DFT results

Within DFT-PBEsol, a film with its surfaces parallel to the (110) planes of Co2NbMg (about 9 Å thick) is found to have a workfunction of 4.33 eV.
Within rVV10, bismuth at the titanium position (BiTi) in CdI2-type TiTe2 (1 in 9) is found to have an energy of substitution of 2.38 eV.
the Zn4CuHf5(110) surface (P4/mmm, no. 123) (9.2 Å film) was studied in DFT-r2SCAN, where its workfunction equals 4.30 eV.
Within DFT-HSE06, a neutral H interstitial in PdAu14In (Amm2) (32-atom cell, from the pure elements) (remark: doubtful: it includes the strain energy of another functional's geometry) is found to have a formation energy E_f of 0.62 eV.
Within r2SCAN+D3(BJ), TaZr2Hf2Se10 (P-3m1, no. 164) is found to have a N(E) within ~0.4 eV of E_F of 0.214 states/eV per atom.
the InBa2O3Br(100) surface (P4/nmm, no. 129) (4.2 Å film) was studied in DFT-HSE06, where its E_vac − E_VBM equals 6.04 eV.
Within HSEsol, Ti4Nb3 (I4/mmm) is found to have a theoretical E_gap of 0.00 eV.
the Zn2AgY3(101) surface (P4/mmm, no. 123) (13.4 Å film) was studied in DFT-HSE06 (remark: doubtful: it includes the strain energy of another functional's geometry), where its γ_surf equals 1.34 J/m2.
the VNb2Se4(010) surface (C2/m, no. 12) (8.6 Å film) was studied in DFT (LDA) (remark: not the ground state), where its workfunction equals 4.57 eV.
the Au6PdMg2(010) surface (C2/m, no. 12) (5.9 Å film) was studied in r2SCAN+SOC (remark: doubtful: it includes the strain energy of another functional's geometry), where its γ_surf equals 1.26 J/m2.
PbAl7Cu4Ca (P1, no. 1) (middle pair) was studied in DFT-HSE06 (remark: doubtful: it includes the strain energy of another functional's geometry), where its pair interaction energy E_int (negative values indicate attraction) equals -0.243 eV.
Within HSE12s, cadmium at the copper position (CdCu) in Al3CuCo2 (P4/mmm, no. 123) (1 in 4) (remark: doubtful: it relaxed to a cell whose proportions differ from the given one's by over 8%) is found to have a N(E) within ~0.4 eV of E_F of 0.234 states/eV per atom.
Within DFT-r2SCAN, ruthenium at the iron position (RuFe) (site 1 of 2) in Fe3LaSr2O9 (P-3m1, no. 164) (1 in 9) is found to have a N(E) within ~0.4 eV of E_F of 0.209 states/eV per atom, a spin polarization ratio near the Fermi energy of -14.90 %, a cell spin magnetic moment of 35.55 μ_B and a maximum atom-resolved spin moment of 3.472 μ_B.
Within BEEF-vdW, PbCsIBr2 (Cmc21, no. 36) is found to have a formation enthalpy of -1.44 eV per atom.
Within DFT-HSE06, the (11-20) surface of Zn5S2SeTe2 (R3m) (6.0 Å film) is found to have a nearest-neighbor distance averaged over all atoms of 2.409 angstrom, a height difference between the highest and lowest nuclei in the film of 4.810 angstrom and a shortest nearest-neighbor distance of 2.264 angstrom.
InAlCu2O4 (P2/m, no. 10) was studied in DFT-r2SCAN, where its volume per atom equals 11.7 Å³/atom.
Within DFT-r2SCAN, a neutral Cd-on-Te antisite (next to 6 Pb) in Pb2CdSeTe2 (P3m1) (24-atom cell, from the pure elements) is found to have a formation energy E_f of 2.45 eV.
CrInScF6 (C2, no. 5) was studied in DFT-PBEsol, where its Voigt–Reuss–Hill shear modulus equals 9.11 GPa, its E_Hill equals 24.04 GPa, its maximum atom-resolved spin moment equals 3.200 μ_B, its Poisson's ratio (Hill) equals 0.319, its v_L (polycrystal) equals 3.163 km s⁻¹ and its transverse elastic wave velocity in the polycrystal equals 1.630 km s⁻¹.
Within HISS, GaHf6Sb2 (P-62m, no. 189) is found to have a N(E) within ~0.4 eV of E_F of 0.269 states/eV per atom.
Within PBEsol+DMFT, AuFeSr2O6 (R-3, no. 148) (remark: not the ground state) is found to have a largest persistent d-electron local moment in the paramagnet of 4.405 μ_B and a max. instantaneous d moment of 4.475 μ_B.
Mn3CrMo2 (R-3m, no. 166) was studied in DFT-HSE06, where its N(E) within ~0.4 eV of E_F equals 0.814 states/eV per atom.
the Al2InAs3(110) surface (Cmc21, no. 36) (12.3 Å film) was studied in DFT-HSE06, where its nearest-neighbor distance averaged over all atoms equals 2.468 angstrom, its height difference between the highest and lowest nuclei in the film equals 10.62 angstrom and its shortest nearest-neighbor distance equals 2.405 angstrom.
Within mBEEF, the (10-11) surface of Mg6PtAg2 (P-3m1) (11.0 Å film) is found to have a N(E) within ~0.2 eV of E_F of 0.420 states/eV per atom.
A (010) film of Pd8AgZn2 (about 10 Å thick (on the ordered crystal's own axes)) was studied in DFT-HSE06, where its theoretical E_gap equals 0.00 eV.
La3LuO6 (Pm) was studied in DFT-HSE06, where its a equals 3.914 angstrom, its b equals 6.080 angstrom and its lattice parameter c equals 6.556 angstrom.
Within DFT (LDA), the NpN(001) surface (Fm-3m, no. 225) (19.2 Å film) is found to have a magnetization M of 1.40 μ_B/atom.
Within DFT-HSE06, Al5InGa6O18 (P1) is found to have a median of the optical transition energies of 12.60 eV.
Neutral scandium on the iridium site (ScIr) (site 1 of 3) in Ir4ScSr2Ge3 (P-4m2, no. 115) (30-atom cell, from the pure elements) was studied in DFT-HSE06 (remark: doubtful: it includes the strain energy of another functional's geometry), where its formation energy E_f equals 0.84 eV.
Zr substituting for Hf (site 2 of 2) in BaHf3N4 (P63/mmc) (1 in 18) was studied in PET-MAD-S 1.6 (machine-learned potential), where its energy of substitution equals 0.03 eV.
the Sn2Hf6Ge(10-10) surface (P-62m, no. 189) (13.1 Å film) was studied in SG4 (remark: doubtful: it includes the strain energy of another functional's geometry), where its γ_surf equals 2.06 J/m2.
Cadmium at the palladium position (CdPd) (8-fold site) in In3CuPd4 (P4/mmm, no. 123) (1 in 16) was studied in DFT (LDA), where its N(E) within ~0.4 eV of E_F equals 0.346 states/eV per atom.
In the lab, SnTe (cubic, Fm-3m) shows an electron affinity of 4.5 eV (298 K). The (11-20) surface of rock-salt SnTe (Fm-3m) (4.4 Å film) was studied in DFT-r2SCAN, where its conduction band minimum below the vacuum level equals 3.72 eV.